Computed values

amorphous InGaZnO4 of low density (4.75 g/cm³), Zn atom (bonded to 4 O; to 3 O without the defect; 3.82 Å from the defect) at an O vacancy (charge 0; the missing O was bonded to 3 In; nearest metals In at 1.9 Å, In at 2.1 Å, In at 2.4 Å, Ga at 3.3 Å and Ga at 3.6 Å) by r2SCAN (remark: not checked against measurements; a learned potential made the glass; with the core hole its sign may differ) → Zn 1s binding energy shift without final-state effects, relative to the Zn average in the defect-free film 0.51 eV, initial-state contribution to the Zn 1s binding energy shift, referenced to the same atom with no defect present 0.23 eV